The Mg_Sc defect in monoclinic Sr2BiScO6 (strontium bismuth scandium oxide) (space group P21/c) was studied in r2SCAN with HSE06 band edges (remark: further charges may be stable), where its no. of unpaired electrons for defect charge +2 equals 1, its no. of unpaired electrons for defect charge 0 equals 1 and its no. of unpaired electrons for defect charge -1 equals 0.00.

Ge on C's site next to a vacancy of C in C (space group Fd-3m) was studied in hybrid DFT (HSE06), where its E_bind (p-type limit, EF = Ev, positive means attraction) equals 5.23 eV, its E_bind (EF = Ev + Eg/2, positive means attraction) equals 6.18 eV, its E_bind (n-type limit, EF = Ec, positive means attraction) equals 8.21 eV and its E_bind (neutral pair from neutral constituents, positive means attraction) equals 5.86 eV.

A (0001) slab of trigonal In2VTe4 (indium vanadium telluride) (space group P-3m1) (terminated by Te over In) was studied in r2SCAN+rVV10, where its shift of the outer Te atoms toward the vacuum, relative to the slab midplane equals 0.00 Å.

Within r2SCAN with HSE06 band edges, the N_Se defect in monoclinic Cu2CdGeSe2S2 (space group C2) (in the growth that favours it most) is found to have a defect formation enthalpy with the Fermi energy at midgap of 2.75 eV.

The neutral v_Mo defect in rhombohedral In6MoO12 (indium molybdenum oxide) (space group R-3) (Mo-rich) was studied in DFT (r2SCAN), where its defect formation enthalpy ΔHf equals 13.3 eV.

The Mo_Zn defect in cubic Ba2ZnMoO6 (barium zinc molybdenum oxide) (space group Fm-3m) (in the growth that favours it most) was studied in r2SCAN with HSE06 band edges, where its defect formation enthalpy with the Fermi energy at midgap equals -5.77 eV.

F on Te's site in CsAgHfTe3 (space group P21/m) (site 2e at 0.75 0.25 0.43, in the growth that favours it most) was studied in r2SCAN+rVV10 with HSE06 band edges (remark: further charges may be stable), where its charge-state +1 formation energy (EF at the VB maximum) equals 1.11 eV and its charge-state -1 formation energy (EF at the VB maximum) equals 2.49 eV.

The v_Sc defect in rhombohedral Sc6TeO12 (space group R-3) (in the growth that favours it most) was studied in r2SCAN with HSE06 band edges (remark: further charges may be stable), where its charge-state +3 formation energy (EF at the VB maximum) equals 1.97 eV, its charge-state +2 formation energy (EF at the VB maximum) equals 2.85 eV, its charge-state +1 formation energy (EF at the VB maximum) equals 4.05 eV, its charge-state 0 formation energy (EF at the VB maximum) equals 5.61 eV, its charge-state -1 formation energy (EF at the VB maximum) equals 7.43 eV and its charge-state -2 formation energy (EF at the VB maximum) equals 9.31 eV.